When Cl diffusion along the Σ5 (210)[001] symmetric tilt grain boundary in fcc Cu is calculated with RPBE (remark: the same calculation in r2SCAN missed its lab check), the segregation energy from its most stable site in bulk Cu (negative if bound) is -1.20 eV.